Calculated properties

Crystal & System & Functional & Time of maximum E_pot [fs] & PKA displacement at the potential energy maximum [Å] & Shortest S-S interatomic distance in the supercell during the trajectory [Å] & S–W distance of closest approach in the simulation cell [Å] & Shortest W-W interatomic distance in the supercell during the trajectory [Å] \\
\hline
WS2 & recoiling S atom, 2H polytype, bonded to 3 W, 150-atom cell at 0 K, at r2SCAN+rVV10's lattice, kicked about 3° off [000-1], 128° from pointing at a bonded neighbour, on a line that passes 0.2 Å from the W atom 4.7 Å ahead, one trajectory after a recoil of 9.09 eV & r2SCAN molecular dynamics & 122.1 & 1.85 & 1.87 & 2.22 & 2.93 \\